Simulation summary

| formula | symmetry | case | method | remark | result |
|---|---|---|---|---|---|
| SrZn2GaSi | I4mm | +1.6% strain applied along the [100] axis | HSE06 | - | volume per atom 20.1 Å³ per atom |
| ZnSiN2 | R3m | at a pressure of 2.5 GPa | r2SCAN | - | lattice parameter along the a axis 3.042 Å; unit cell dimension c 15.49 Å; calculated density 4.874 g/cm3; average distance from each atom to its closest neighbor 1.769 Å; shortest N nearest-neighbour distance 1.640 Å; longest N bond length in the first coordination shell 2.090 Å |
| Ga2Al2TeS3Se2 | P1 | - | HSE06 | without LO-TO splitting | highest optical phonon frequency at Γ 489 cm⁻¹ |
| Pt2NiGa | P4/mmm | [001], [100] shear strain component = +4.5% | HSE12s | doubtful | shear stress σs 4.255 GPa |
| LaAuGa6 | P4/mmm | at a pressure of 10 GPa | r2SCAN | - | relative change in volume ΔV/V0 -9.094 % |
| Sc6CoNi3Zn2 | I4mm | +1.6% equibiaxial strain in (001), other strain components zero | TM | - | density of states within about 0.4 eV of the Fermi energy 0.703 states/eV per atom |
| TaNiCo4 | F-43m | - | PBEsol | - | volume per atom 11.4 Å³ per atom |
| SrLaAgAl | F-43m | - | vdW-DF-cx | - | density of states within about 0.2 eV of the Fermi energy 0.722 states/eV per atom; Fermi-surface average of vF 4.147 10⁵ m/s |
| KMgRhCl6 | P312 | - | PET-OMAD-S (machine-learned potential) | - | heat of formation -1.39 eV/atom |
| POFCl2 | P21/c | at a pressure of 6 GPa | r²SCAN+D3(BJ) | - | volume per atom 16.3 Å³ per atom |
| Mg2Hg2SSe3 | P3m1 | -1% biaxial strain in the (10-10) plane | PBEsol | without LO-TO splitting | highest optical phonon frequency at Γ 343 cm⁻¹ |
| SrNiBr6 | R-3m | - | PET-MAD-S 1.6 (machine-learned potential) | - | volume per atom 29.7 Å³ per atom |
| CoPt3 | Pm-3m | - | r2SCAN | doubtful | density of states within about 0.2 eV of the Fermi energy 0.798 states/eV per atom; Fermi-surface average of vF 4.163 10⁵ m/s; spin polarization near the Fermi level -12.87 % |
| Cs2TlVSe4 | I-42m | -1.5% uniaxial strain along [110] | AK13 | - | calculated bandgap energy 2.08 eV |
| BaLaAuS2Se | Cmcm | - | HSE06 | - | calculated density 6.208 g/cm3; average distance from each atom to its closest neighbor 2.721 Å; lattice parameter along the a axis 4.237 Å; unit cell dimension b 14.08 Å; unit cell dimension c 11.05 Å; ⟨d⟩ from the Au site to its 4 NNs 2.589 Å |
| ordered Na0.5Li1.5Te | P-4m2 | - | HSEsol | - | calculated bandgap energy 3.24 eV |